Relaxed structures from a DFT study of the reaction InMe3 → InMe2* + Me* (dissociative adsorption) on bare monoclinic ZrO2(-111)

They can include metastable forms, forms that only their symmetry keeps from distorting, and reference structures, such as a clean host or a free molecule. Many lattices were held, and may come from another functional. Learned potentials proposed many of the starting structures, and made any amorphous part.

A slab (3 C, 9 H, 1 In, 72 O and 36 Zr atoms), relaxed in r2SCAN+rVV10 with the first 36 atoms held:
121
Lattice="11.9703 0 0 -4.9808 11.1149 0 0 0 25" pbc="T T F"
O 8.003 3.232 6
O 2.352 6.937 6
O -3.298 10.642 6
O 10.682 0.442 6.446
O 5.031 4.147 6.446
O -0.619 7.852 6.446
O 4.436 0.532 6.537
O -1.214 4.237 6.537
O 5.106 7.942 6.537
O 8.232 0.659 6.927
Zr 9.528 2.347 6.899
O 2.582 4.364 6.927
Zr 3.877 6.052 6.899
O -3.069 8.069 6.927
Zr -1.773 9.757 6.899
O 1.8 2.027 7.142
O 8.12 5.732 7.142
O 2.47 9.437 7.142
Zr 3.832 2.599 7.155
Zr -1.819 6.304 7.155
Zr 4.501 10.009 7.155
Zr 6.307 0.128 7.431
Zr 0.589 0.353 7.428
Zr 0.657 3.833 7.431
Zr 6.909 4.058 7.428
Zr 6.976 7.538 7.431
Zr 1.258 7.763 7.428
O 5.876 2.143 7.948
O 0.226 5.848 7.948
O 6.546 9.553 7.948
O -0.562 2.257 8.149
O 5.758 5.962 8.149
O 0.108 9.667 8.149
O 8.593 3.098 8.498
O 2.943 6.803 8.498
O -2.708 10.508 8.498
O 3.771 2.943 9.137
O -1.878 6.654 9.14
O 4.444 10.363 9.141
O 6.693 0.215 9.518
O 1.038 3.919 9.511
O 7.362 7.622 9.514
O 0.242 0.299 9.739
O 6.562 4.005 9.736
O 0.914 7.717 9.74
Zr -0.113 5.774 10.05
Zr 6.212 9.478 10.048
Zr 5.546 2.068 10.052
O 4.258 0.467 10.237
O -1.402 4.176 10.215
O 4.924 7.88 10.21
Zr -0.275 2.289 10.288
Zr 6.04 5.993 10.292
Zr 0.387 9.704 10.316
Zr 8.612 3.599 10.526
Zr 2.967 7.308 10.507
Zr -2.682 11.008 10.522
O 9.741 1.721 10.6
O 4.082 5.432 10.589
O -1.572 9.127 10.587
Zr 8.451 0.136 10.763
Zr 2.793 3.834 10.751
Zr -2.854 7.529 10.761
O 1.783 1.883 11.072
O 8.097 5.586 11.077
O 2.451 9.304 11.079
O 7.298 1.978 11.313
O 1.645 5.69 11.293
O -4.002 9.387 11.304
O 4.567 2.976 11.644
O -1.08 6.658 11.668
O 5.234 10.351 11.666
O -0.248 2.802 12.304
O 6.057 6.477 12.32
O 0.379 10.121 12.358
O 8.887 3.625 12.678
O 3.249 7.352 12.65
O -2.376 11.036 12.681
O 2.461 3.765 12.843
O 8.112 0.044 12.865
O -3.196 7.443 12.857
Zr 2.134 9.214 13.323
Zr 1.426 1.84 13.37
Zr 7.684 2.049 13.423
Zr 7.751 5.528 13.386
Zr 2.031 5.77 13.379
Zr -3.609 9.455 13.383
Zr 4.505 3.302 13.624
Zr 5.194 10.701 13.647
O 0.236 0.151 13.65
O 6.537 3.848 13.689
Zr -1.138 6.996 13.655
O 0.906 7.57 13.709
O 5.717 1.495 13.775
Zr -1.186 3.545 13.906
O 0.111 5.232 13.873
Zr 5.137 7.243 13.923
O 6.44 8.932 13.895
Zr -0.559 10.975 13.967
O 9.622 1.63 14.221
O 3.302 1.78 14.317
O 3.901 5.372 14.269
O -1.735 9.023 14.268
O -2.338 5.445 14.36
O 3.985 9.148 14.359
O 0.343 2.663 14.804
O 6.66 6.357 14.817
O 1.11 10.099 14.814
H 8.131 1.464 15.94
H 6.637 2.468 16.084
H -1.8 10.675 16.073
C 7.245 1.687 16.55
C 3.849 0.128 16.743
H 3.508 1.163 16.761
In 1.108 10.958 16.832
H 7.64 2.095 17.484
H -1.367 10.792 17.715
H 1.104 8.423 17.837
H 2.772 9.034 17.84
C 1.732 9.29 18.058
H 1.65 9.514 19.124

A slab (3 C, 9 H, 1 In, 72 O and 36 Zr atoms), relaxed in r2SCAN+rVV10 with the first 36 atoms held:
121
Lattice="11.9703 0 0 -4.9808 11.1149 0 0 0 25" pbc="T T F"
O 8.003 3.232 6
O 2.352 6.937 6
O -3.298 10.642 6
O 10.682 0.442 6.446
O 5.031 4.147 6.446
O -0.619 7.852 6.446
O 4.436 0.532 6.537
O -1.214 4.237 6.537
O 5.106 7.942 6.537
O 8.232 0.659 6.927
Zr 9.528 2.347 6.899
O 2.582 4.364 6.927
Zr 3.877 6.052 6.899
O -3.069 8.069 6.927
Zr -1.773 9.757 6.899
O 1.8 2.027 7.142
O 8.12 5.732 7.142
O 2.47 9.437 7.142
Zr 3.832 2.599 7.155
Zr -1.819 6.304 7.155
Zr 4.501 10.009 7.155
Zr 6.307 0.128 7.431
Zr 0.589 0.353 7.428
Zr 0.657 3.833 7.431
Zr 6.909 4.058 7.428
Zr 6.976 7.538 7.431
Zr 1.258 7.763 7.428
O 5.876 2.143 7.948
O 0.226 5.848 7.948
O 6.546 9.553 7.948
O -0.562 2.257 8.149
O 5.758 5.962 8.149
O 0.108 9.667 8.149
O 8.593 3.098 8.498
O 2.943 6.803 8.498
O -2.708 10.508 8.498
O 3.766 2.934 9.143
O -1.882 6.643 9.139
O 4.453 10.362 9.136
O 6.682 0.221 9.517
O 1.042 3.919 9.517
O 7.36 7.623 9.516
O 0.245 0.298 9.743
O 6.557 4.002 9.731
O 0.908 7.709 9.742
Zr 5.537 2.068 10.05
Zr -0.111 5.778 10.051
Zr 6.216 9.477 10.052
O -1.397 4.172 10.217
O 4.928 7.876 10.215
O 4.257 0.464 10.27
Zr -0.272 2.287 10.292
Zr 6.039 5.988 10.291
Zr 0.377 9.703 10.33
Zr 8.617 3.602 10.516
Zr 2.97 7.3 10.498
Zr -2.683 11.002 10.538
O 9.742 1.72 10.596
O 4.079 5.426 10.587
O -1.589 9.125 10.572
Zr 8.454 0.134 10.739
Zr 2.792 3.828 10.766
Zr -2.859 7.53 10.758
O 2.465 9.303 11.026
O 1.783 1.879 11.085
O 8.087 5.58 11.07
O 7.295 1.978 11.297
O 1.649 5.697 11.303
O -4.006 9.392 11.315
O 4.575 2.971 11.663
O -1.091 6.657 11.662
O 5.232 10.347 11.668
O -0.26 2.774 12.315
O 6.036 6.442 12.329
O 0.366 10.013 12.368
O 8.892 3.627 12.664
O 3.253 7.389 12.665
O -2.402 11.04 12.733
O 8.114 0.028 12.829
O 2.451 3.767 12.85
O -3.239 7.424 12.838
Zr 2.072 9.202 13.231
Zr 1.423 1.831 13.385
Zr 7.67 2.04 13.377
Zr 7.757 5.515 13.373
Zr 2.021 5.773 13.389
Zr -3.618 9.446 13.397
Zr 4.508 3.313 13.644
Zr -1.158 6.996 13.649
Zr 5.177 10.713 13.648
O 0.204 0.147 13.679
O 6.55 3.848 13.699
O 0.898 7.547 13.728
O 5.745 1.518 13.891
Zr -1.192 3.543 13.91
O 0.108 5.209 13.868
Zr 5.144 7.22 13.934
O 6.378 8.93 13.869
Zr -0.586 11.018 14.118
O -1.763 8.947 14.22
O 9.548 1.632 14.26
O 3.296 1.822 14.337
O 3.897 5.374 14.278
O -2.348 5.438 14.363
O 3.921 9.205 14.518
O 0.316 2.644 14.817
O 6.661 6.355 14.82
O 1.223 10.102 14.819
C -1.122 10.864 16.314
In 2.597 9.683 16.399
H 1.297 7.329 16.516
H -2.188 11.041 16.52
H 3.039 6.991 16.652
H -0.85 9.892 16.738
H 4.411 0.538 16.849
H 9.18 0.776 16.75
H 7.463 1.221 16.775
C 2.23 7.647 16.989
C 8.197 0.49 17.125
H 2.134 7.535 18.069
H 8.212 0.507 18.216

A slab (3 C, 9 H, 1 In, 72 O and 36 Zr atoms), relaxed in r2SCAN+rVV10 with the first 36 atoms held:
121
Lattice="11.9703 0 0 -4.9808 11.1149 0 0 0 25" pbc="T T F"
O 8.003 3.232 6
O 2.352 6.937 6
O -3.298 10.642 6
O 10.682 0.442 6.446
O 5.031 4.147 6.446
O -0.619 7.852 6.446
O 4.436 0.532 6.537
O -1.214 4.237 6.537
O 5.106 7.942 6.537
O 8.232 0.659 6.927
Zr 9.528 2.347 6.899
O 2.582 4.364 6.927
Zr 3.877 6.052 6.899
O -3.069 8.069 6.927
Zr -1.773 9.757 6.899
O 1.8 2.027 7.142
O 8.12 5.732 7.142
O 2.47 9.437 7.142
Zr 3.832 2.599 7.155
Zr -1.819 6.304 7.155
Zr 4.501 10.009 7.155
Zr 6.307 0.128 7.431
Zr 0.589 0.353 7.428
Zr 0.657 3.833 7.431
Zr 6.909 4.058 7.428
Zr 6.976 7.538 7.431
Zr 1.258 7.763 7.428
O 5.876 2.143 7.948
O 0.226 5.848 7.948
O 6.546 9.553 7.948
O -0.562 2.257 8.149
O 5.758 5.962 8.149
O 0.108 9.667 8.149
O 8.593 3.098 8.498
O 2.943 6.803 8.498
O -2.708 10.508 8.498
O 3.777 2.955 9.137
O -1.876 6.665 9.143
O 4.446 10.362 9.14
O 6.694 0.215 9.513
O 1.039 3.921 9.512
O 7.367 7.626 9.515
O 0.242 0.299 9.74
O 6.563 4.007 9.738
O 0.912 7.719 9.74
Zr 5.543 2.068 10.049
Zr -0.118 5.782 10.059
Zr 6.216 9.476 10.05
O 4.249 0.473 10.2
O -1.402 4.177 10.202
O 4.922 7.882 10.199
Zr -0.276 2.293 10.287
Zr 6.045 5.998 10.291
Zr 0.386 9.71 10.307
Zr 8.615 3.605 10.521
Zr 2.969 7.309 10.506
Zr -2.682 11.018 10.518
O 9.738 1.72 10.599
O 4.09 5.428 10.6
O -1.562 9.136 10.612
Zr 8.455 0.131 10.754
Zr 2.797 3.832 10.75
Zr -2.841 7.529 10.777
O 1.778 1.893 11.064
O 8.098 5.594 11.076
O 2.444 9.302 11.074
O 7.294 1.972 11.301
O 1.652 5.688 11.284
O -3.999 9.387 11.305
O 4.567 2.943 11.666
O -1.091 6.643 11.686
O 5.234 10.347 11.672
O -0.26 2.799 12.306
O 6.067 6.508 12.312
O 0.414 10.237 12.338
O 3.262 7.357 12.648
O 8.898 3.626 12.655
O -2.388 11.067 12.669
O 2.459 3.766 12.843
O 8.117 0.045 12.857
O -3.191 7.451 12.881
Zr 2.134 9.222 13.314
Zr 1.424 1.85 13.367
Zr 7.679 2.054 13.383
Zr 7.756 5.536 13.377
Zr 2.029 5.77 13.362
Zr -3.614 9.477 13.372
O 0.221 0.166 13.646
Zr 4.509 3.315 13.645
O 0.897 7.576 13.601
O 6.54 3.862 13.652
Zr -1.143 6.999 13.707
Zr 5.182 10.709 13.657
O 5.764 1.522 13.936
Zr -1.195 3.549 13.911
O 0.116 5.23 13.873
Zr 5.143 7.254 13.917
O 6.434 8.948 13.908
Zr -0.553 10.984 13.953
O -1.727 9.078 14.212
O 9.553 1.653 14.274
O 3.307 1.781 14.316
O 3.903 5.369 14.263
O -2.347 5.42 14.351
O 3.976 9.153 14.355
O 0.334 2.661 14.804
O 6.66 6.359 14.811
O 1.044 10.012 14.817
H 0.029 6.751 15.923
H -1.613 7.466 16.224
H -2.113 10.928 16.217
H 4.175 0.943 16.639
C -0.576 7.394 16.577
In 0.312 9.398 16.823
C -1.193 11.047 16.805
H 2.971 9.346 17.396
H -0.625 6.846 17.522
H -1.541 11.042 17.844
C 2.112 9.638 18.007
H 2.248 10.676 18.316
H 2.096 9.008 18.899

A slab (3 C, 9 H, 1 In, 72 O and 36 Zr atoms), relaxed in r2SCAN+rVV10 with the first 36 atoms held:
121
Lattice="11.9703 0 0 -4.9808 11.1149 0 0 0 25" pbc="T T F"
O 8.003 3.232 6
O 2.352 6.937 6
O -3.298 10.642 6
O 10.682 0.442 6.446
O 5.031 4.147 6.446
O -0.619 7.852 6.446
O 4.436 0.532 6.537
O -1.214 4.237 6.537
O 5.106 7.942 6.537
O 8.232 0.659 6.927
Zr 9.528 2.347 6.899
O 2.582 4.364 6.927
Zr 3.877 6.052 6.899
O -3.069 8.069 6.927
Zr -1.773 9.757 6.899
O 1.8 2.027 7.142
O 8.12 5.732 7.142
O 2.47 9.437 7.142
Zr 3.832 2.599 7.155
Zr -1.819 6.304 7.155
Zr 4.501 10.009 7.155
Zr 6.307 0.128 7.431
Zr 0.589 0.353 7.428
Zr 0.657 3.833 7.431
Zr 6.909 4.058 7.428
Zr 6.976 7.538 7.431
Zr 1.258 7.763 7.428
O 5.876 2.143 7.948
O 0.226 5.848 7.948
O 6.546 9.553 7.948
O -0.562 2.257 8.149
O 5.758 5.962 8.149
O 0.108 9.667 8.149
O 8.593 3.098 8.498
O 2.943 6.803 8.498
O -2.708 10.508 8.498
O 3.778 2.963 9.138
O -1.875 6.668 9.148
O 4.446 10.359 9.139
O 6.694 0.212 9.509
O 1.038 3.924 9.513
O 7.37 7.626 9.517
O 0.241 0.298 9.739
O 6.564 4.011 9.741
O 0.913 7.715 9.739
Zr 5.54 2.069 10.05
Zr -0.123 5.783 10.069
Zr 6.219 9.474 10.05
O 4.248 0.475 10.188
O -1.405 4.178 10.206
O 4.921 7.881 10.199
Zr -0.277 2.294 10.285
Zr 6.047 6.004 10.296
Zr 0.389 9.704 10.287
Zr 8.612 3.607 10.52
Zr 2.971 7.302 10.51
Zr -2.685 11.021 10.513
O 9.736 1.72 10.594
O 4.093 5.427 10.609
O -1.558 9.14 10.612
Zr 8.454 0.131 10.75
Zr 2.795 3.829 10.756
Zr -2.832 7.53 10.792
O 1.776 1.898 11.057
O 8.097 5.601 11.088
O 2.447 9.296 11.074
O 7.29 1.971 11.295
O 1.653 5.684 11.294
O -3.998 9.383 11.308
O 4.56 2.933 11.675
O -1.087 6.65 11.702
O 5.236 10.351 11.667
O -0.26 2.79 12.304
O 6.066 6.526 12.318
O 0.434 10.251 12.305
O 8.893 3.618 12.644
O -2.392 11.076 12.644
O 3.255 7.356 12.659
O 8.111 0.049 12.852
O 2.458 3.756 12.856
O -3.17 7.466 12.91
Zr 2.135 9.223 13.311
Zr 1.426 1.854 13.375
Zr 7.677 2.056 13.378
Zr 7.75 5.539 13.376
Zr 2.028 5.77 13.373
Zr -3.619 9.491 13.381
O 0.222 0.174 13.645
O 6.534 3.866 13.646
O 0.891 7.578 13.608
Zr 5.182 10.718 13.65
Zr 4.507 3.306 13.657
Zr -1.141 6.999 13.752
O 5.767 1.524 13.929
Zr -1.203 3.542 13.901
O 0.11 5.227 13.863
Zr 5.14 7.259 13.933
O 6.433 8.956 13.922
Zr -0.55 10.983 13.882
O 3.309 1.75 14.35
O 9.55 1.654 14.274
O -2.354 5.395 14.331
O 3.911 5.357 14.256
O -1.746 9.151 14.256
O 3.974 9.172 14.33
O 0.333 2.666 14.803
O 6.661 6.362 14.814
O 0.986 9.998 14.808
H -0.424 6.242 15.955
H -1.814 7.394 16.135
H 2.818 7.209 16.319
C -0.789 7.154 16.451
In 0.631 8.857 16.716
H 3.406 8.771 16.926
C 2.624 8.018 17.037
H -1.243 10.84 17.068
H -0.926 6.806 17.483
H 5.314 0.341 17.605
C -0.33 10.588 17.624
H 2.696 7.576 18.034
H -0.632 10.412 18.659

A slab (3 C, 9 H, 1 In, 72 O and 36 Zr atoms), relaxed in r2SCAN+rVV10 with the first 36 atoms held:
121
Lattice="11.9703 0 0 -4.9808 11.1149 0 0 0 25" pbc="T T F"
O 8.003 3.232 6
O 2.352 6.937 6
O -3.298 10.642 6
O 10.682 0.442 6.446
O 5.031 4.147 6.446
O -0.619 7.852 6.446
O 4.436 0.532 6.537
O -1.214 4.237 6.537
O 5.106 7.942 6.537
O 8.232 0.659 6.927
Zr 9.528 2.347 6.899
O 2.582 4.364 6.927
Zr 3.877 6.052 6.899
O -3.069 8.069 6.927
Zr -1.773 9.757 6.899
O 1.8 2.027 7.142
O 8.12 5.732 7.142
O 2.47 9.437 7.142
Zr 3.832 2.599 7.155
Zr -1.819 6.304 7.155
Zr 4.501 10.009 7.155
Zr 6.307 0.128 7.431
Zr 0.589 0.353 7.428
Zr 0.657 3.833 7.431
Zr 6.909 4.058 7.428
Zr 6.976 7.538 7.431
Zr 1.258 7.763 7.428
O 5.876 2.143 7.948
O 0.226 5.848 7.948
O 6.546 9.553 7.948
O -0.562 2.257 8.149
O 5.758 5.962 8.149
O 0.108 9.667 8.149
O 8.593 3.098 8.498
O 2.943 6.803 8.498
O -2.708 10.508 8.498
O 3.776 2.951 9.137
O -1.876 6.664 9.142
O 4.445 10.362 9.14
O 6.693 0.215 9.514
O 1.039 3.92 9.511
O 7.366 7.626 9.515
O 0.242 0.299 9.738
O 6.562 4.006 9.737
O 0.911 7.72 9.741
Zr 5.543 2.069 10.05
Zr 6.215 9.477 10.05
Zr -0.117 5.781 10.057
O 4.251 0.472 10.208
O -1.402 4.176 10.202
O 4.922 7.882 10.199
Zr -0.277 2.292 10.287
Zr 6.043 5.997 10.291
Zr 0.386 9.711 10.315
Zr 8.615 3.605 10.521
Zr 2.968 7.31 10.507
Zr -2.682 11.016 10.52
O 9.738 1.72 10.597
O 4.088 5.428 10.597
O -1.564 9.135 10.612
Zr 2.796 3.833 10.749
Zr 8.453 0.131 10.754
Zr -2.844 7.528 10.773
O 1.778 1.89 11.065
O 8.097 5.593 11.074
O 2.444 9.303 11.075
O 7.294 1.972 11.301
O 1.651 5.69 11.284
O -3.999 9.388 11.304
O 4.569 2.948 11.664
O -1.091 6.644 11.683
O 5.234 10.348 11.67
O -0.259 2.799 12.306
O 6.063 6.501 12.313
O 0.409 10.22 12.349
O 3.261 7.358 12.648
O 8.898 3.626 12.656
O -2.387 11.065 12.678
O 2.458 3.768 12.839
O 8.116 0.045 12.857
O -3.198 7.446 12.874
Zr 2.132 9.222 13.317
Zr 1.423 1.85 13.365
Zr 7.68 2.052 13.385
Zr 7.756 5.535 13.377
Zr 2.029 5.77 13.363
Zr -3.613 9.472 13.371
O 0.222 0.164 13.646
Zr 4.509 3.319 13.642
O 0.9 7.574 13.617
O 6.541 3.86 13.654
Zr -1.143 6.998 13.698
Zr 5.183 10.709 13.656
O 5.762 1.519 13.935
Zr -1.194 3.55 13.911
O 0.117 5.229 13.877
Zr 5.142 7.254 13.917
O 6.434 8.946 13.902
Zr -0.559 10.989 13.973
O -1.725 9.056 14.203
O 9.555 1.652 14.272
O 3.307 1.793 14.312
O 3.902 5.37 14.265
O -2.347 5.423 14.354
O 3.978 9.153 14.357
O 0.334 2.661 14.803
O 6.66 6.359 14.811
O 1.055 10.016 14.829
H 0.056 6.797 15.958
H -2.202 10.986 16.021
H -1.601 7.463 16.261
C -0.563 7.424 16.614
H 3.98 0.973 16.719
C -1.328 11.045 16.686
In 0.261 9.452 16.807
H -0.589 6.889 17.567
H 2.835 9.565 17.693
H -1.761 10.841 17.674
C 1.904 9.931 18.132
H 1.985 11.011 18.27
H 1.78 9.463 19.111

A slab (3 C, 9 H, 1 In, 72 O and 36 Zr atoms), relaxed in r2SCAN+rVV10 with the first 36 atoms held:
121
Lattice="11.9703 0 0 -4.9808 11.1149 0 0 0 25" pbc="T T F"
O 8.003 3.232 6
O 2.352 6.937 6
O -3.298 10.642 6
O 10.682 0.442 6.446
O 5.032 4.147 6.446
O -0.619 7.852 6.446
O 4.436 0.532 6.537
O -1.214 4.237 6.537
O 5.106 7.942 6.537
O 8.232 0.659 6.926
Zr 9.528 2.347 6.899
O 2.582 4.364 6.926
Zr 3.877 6.052 6.899
O -3.069 8.069 6.926
Zr -1.773 9.757 6.899
O 1.8 2.027 7.142
O 8.12 5.732 7.142
O 2.47 9.437 7.142
Zr 3.832 2.599 7.155
Zr -1.819 6.304 7.155
Zr 4.501 10.009 7.155
Zr 6.307 0.128 7.431
Zr 0.589 0.353 7.428
Zr 0.657 3.833 7.431
Zr 6.909 4.058 7.428
Zr 6.976 7.538 7.431
Zr 1.258 7.762 7.428
O 5.876 2.143 7.948
O 0.226 5.848 7.948
O 6.546 9.553 7.948
O -0.562 2.257 8.149
O 5.758 5.962 8.149
O 0.108 9.667 8.149
O 8.593 3.098 8.498
O 2.943 6.803 8.498
O -2.708 10.508 8.498
O 3.775 2.952 9.14
O -1.873 6.658 9.136
O 4.445 10.369 9.142
O 6.697 0.216 9.515
O 1.042 3.921 9.515
O 7.36 7.626 9.511
O 0.241 0.31 9.741
O 6.561 4.004 9.739
O 0.913 7.712 9.738
Zr 5.542 2.067 10.05
Zr -0.105 5.776 10.049
Zr 6.206 9.487 10.057
O 4.253 0.472 10.2
O -1.401 4.178 10.207
O 4.919 7.882 10.203
Zr -0.287 2.302 10.315
Zr 6.042 5.998 10.287
Zr 0.398 9.704 10.291
Zr 8.617 3.607 10.519
Zr 2.968 7.311 10.522
Zr -2.683 11.014 10.507
O 9.735 1.726 10.611
O 4.089 5.425 10.601
O -1.559 9.135 10.599
Zr -2.851 7.539 10.749
Zr 8.458 0.118 10.773
Zr 2.801 3.836 10.756
O 1.774 1.893 11.076
O 8.098 5.596 11.064
O 2.449 9.298 11.074
O 7.3 1.978 11.304
O 1.644 5.678 11.302
O -3.998 9.395 11.285
O 4.561 2.936 11.672
O -1.08 6.654 11.663
O 5.23 10.348 11.683
O -0.262 2.812 12.348
O 6.062 6.504 12.307
O 0.415 10.207 12.313
O -2.389 11.061 12.648
O 8.912 3.657 12.677
O 3.249 7.332 12.657
O -3.19 7.473 12.839
O 8.103 0.037 12.874
O 2.464 3.749 12.857
Zr 1.46 1.811 13.316
Zr 7.684 2.062 13.37
Zr 7.744 5.554 13.364
Zr 2.028 5.757 13.385
Zr 2.109 9.241 13.378
Zr -3.618 9.474 13.363
O 0.231 0.164 13.614
O 6.539 3.869 13.644
Zr -1.139 7.023 13.642
Zr 4.51 3.299 13.657
O 0.892 7.566 13.656
Zr 5.178 10.706 13.699
O 5.763 1.536 13.908
O 0.111 5.225 13.936
Zr 5.13 7.255 13.913
O 6.44 8.935 13.879
Zr -0.509 10.958 13.918
Zr -1.232 3.579 13.972
O 9.575 1.649 14.202
O 3.902 5.356 14.275
O -2.342 5.497 14.312
O -1.746 9.075 14.267
O 3.306 1.742 14.357
O 3.976 9.13 14.354
O 0.383 2.608 14.827
O 6.656 6.363 14.805
O 1.01 10.063 14.811
H 6.379 10.532 15.936
H 9.098 3.582 16.033
H 9.704 0.078 16.269
C 10.746 0.03 16.61
C 9.976 3.644 16.693
H -1.668 4.686 16.721
In -0.4 2.057 16.812
H 2.186 2.202 17.647
H 5.752 10.593 17.553
H 9.547 3.442 17.683
C 1.259 2.542 18.116
H 1.322 3.621 18.268
H 1.167 2.056 19.089

A slab (3 C, 9 H, 1 In, 72 O and 36 Zr atoms), relaxed in r2SCAN+rVV10 with the first 36 atoms held:
121
Lattice="11.9703 0 0 -4.9808 11.1149 0 0 0 25" pbc="T T F"
O 8.003 3.232 6
O 2.352 6.937 6
O -3.298 10.642 6
O 10.682 0.442 6.446
O 5.031 4.147 6.446
O -0.619 7.852 6.446
O 4.436 0.532 6.537
O -1.214 4.237 6.537
O 5.106 7.942 6.537
O 8.232 0.659 6.927
Zr 9.528 2.347 6.899
O 2.582 4.364 6.927
Zr 3.877 6.052 6.899
O -3.069 8.069 6.927
Zr -1.773 9.757 6.899
O 1.8 2.027 7.142
O 8.12 5.732 7.142
O 2.47 9.437 7.142
Zr 3.832 2.599 7.155
Zr -1.819 6.304 7.155
Zr 4.501 10.009 7.155
Zr 6.307 0.128 7.431
Zr 0.589 0.353 7.428
Zr 0.657 3.833 7.431
Zr 6.909 4.058 7.428
Zr 6.976 7.538 7.431
Zr 1.258 7.763 7.428
O 5.876 2.143 7.948
O 0.226 5.848 7.948
O 6.546 9.553 7.948
O -0.562 2.257 8.149
O 5.758 5.962 8.149
O 0.108 9.667 8.149
O 8.593 3.098 8.498
O 2.943 6.803 8.498
O -2.708 10.508 8.498
O 3.767 2.932 9.143
O -1.882 6.642 9.139
O 4.453 10.361 9.136
O 6.682 0.221 9.517
O 1.043 3.919 9.517
O 7.36 7.623 9.516
O 0.245 0.298 9.743
O 6.558 4.002 9.73
O 0.908 7.709 9.741
Zr 5.538 2.069 10.049
Zr -0.11 5.779 10.051
Zr 6.216 9.478 10.052
O -1.396 4.172 10.219
O 4.929 7.876 10.217
O 4.257 0.464 10.272
Zr -0.271 2.288 10.292
Zr 6.04 5.987 10.291
Zr 0.377 9.703 10.33
Zr 8.618 3.602 10.516
Zr 2.971 7.3 10.498
Zr -2.683 11.002 10.538
O 9.742 1.72 10.594
O 4.078 5.426 10.583
O -1.59 9.125 10.567
Zr 8.454 0.134 10.739
Zr 2.793 3.828 10.765
Zr -2.859 7.529 10.759
O 2.464 9.303 11.025
O 1.783 1.879 11.085
O 8.087 5.579 11.07
O 7.295 1.978 11.298
O 1.65 5.697 11.302
O -4.006 9.393 11.316
O 4.576 2.974 11.663
O -1.09 6.659 11.662
O 5.231 10.349 11.667
O -0.262 2.772 12.316
O 6.032 6.434 12.331
O 0.362 10.006 12.37
O 8.89 3.626 12.665
O 3.251 7.388 12.665
O -2.403 11.039 12.733
O 8.112 0.025 12.83
O 2.45 3.766 12.849
O -3.24 7.423 12.837
Zr 2.07 9.2 13.231
Zr 1.42 1.83 13.387
Zr 7.669 2.038 13.378
Zr 7.754 5.512 13.374
Zr 2.02 5.771 13.389
Zr -3.621 9.444 13.397
Zr 4.506 3.312 13.645
Zr -1.16 6.995 13.65
Zr 5.174 10.712 13.648
O 0.203 0.144 13.682
O 6.549 3.844 13.709
O 0.897 7.544 13.734
O 5.741 1.513 13.881
Zr -1.194 3.543 13.911
O 0.105 5.206 13.862
Zr 5.142 7.218 13.935
O 6.375 8.926 13.862
Zr -0.59 11.017 14.117
O -1.767 8.944 14.224
O 9.546 1.629 14.258
O 3.293 1.821 14.338
O 3.895 5.372 14.278
O -2.35 5.438 14.365
O 3.92 9.203 14.517
O 0.315 2.646 14.817
O 6.66 6.357 14.822
O 1.222 10.102 14.819
C -1.117 10.868 16.315
In 2.598 9.695 16.398
H 1.377 7.292 16.472
H -2.182 11.045 16.524
H 7.568 1.258 16.68
H -0.843 9.897 16.741
H 4.418 0.543 16.846
H 9.252 0.723 16.83
H 3.108 7.031 16.795
C 2.246 7.666 17.018
C 8.223 0.498 17.114
H 2.045 7.595 18.088
H 8.137 0.546 18.2
